| compound | system | functional | result |
|---|---|---|---|
| m-hafnium oxide | Li at an interstitial site neighboring a Ti dopant on a Hf site, charge -1, spin 1, about C1 symmetry, nucleus: O with 1 Li at 2.14 Å, 3 Hf at 2.16 to 2.22 Å and 1 Ti at 2.29 Å, 2.29 Å from the atom with the most spin | DFT-HSE06 | isotropic part of the ¹⁷O hyperfine tensor 1.07 MHz; anisotropic ¹⁷O hyperfine coupling constant b (A∥ = a + 2b) -0.79 MHz; oxygen-17 quadrupole coupling constant (QCC) 0.79 MHz; asymmetry parameter of the electric-field-gradient (EFG) tensor 0.33; Voronoi spin population of the atom 0.027 electrons; p-orbital spin population in the atom's PAW sphere 0.002 electrons |
| α-alumina | Hf dopant on an Al site neighboring a F dopant on an O site, charge -1, spin 1/2, about C1 symmetry, nucleus: O with 4 Al at 1.86 to 1.98 Å, 3.28 Å from the atom with the most spin | DD-PBE0 on HSE06 geometries | isotropic part of the ¹⁷O hyperfine tensor -9.66 MHz; anisotropic ¹⁷O hyperfine coupling constant b (A∥ = a + 2b) -1.54 MHz; oxygen-17 quadrupole coupling constant (QCC) 2.46 MHz; Voronoi spin population of the atom 0.015 electrons |